Computed values

| compound | case | theory | result |
|---|---|---|---|
| vacancy-compensated La-doped HfO2 (monoclinic, P21/c) with 6.25% La on cation sites and 1.56% vacancies on O sites | epitaxially strained to the (001) plane of the polar phase at -3% biaxial strain, in its own lowest-energy orientation, single Hf30La2O63 SQS | r²SCAN+rVV10 | mean Bader charge of Hf 2.71 e; mean Bader charge of O -1.35 e |
| non-polar orthorhombic (Pbcn) HfO2 with N on 3.12% of the anion sites and F on 3.12% of the anion sites | Hf32O60N2F2 supercell, zero stress | r²SCAN+rVV10 | mean Bader charge of Hf 2.73 e; mean Bader charge of O -1.37 e; mean Bader charge of N -1.73 e; mean Bader charge of F -0.82 e |